[r2SCAN+rVV10] Fr6I2Cl3 (C2/m, no. 12): net μ_spin (SOC) = 0.94 μB per formula unit
[r²SCAN] La8RhPt2 (C2/m, no. 12): net μ_spin (SOC) = 1.18 μB per formula unit
[r2SCAN+U+rVV10] Cu5IrCl12 (C2/m, no. 12): net μ_spin (SOC) = 3.98 μB per formula unit
[r2SCAN+rVV10] Ta3Te2Se4 (P-6m2, no. 187): net μ_spin (SOC) = 1.38 μB per formula unit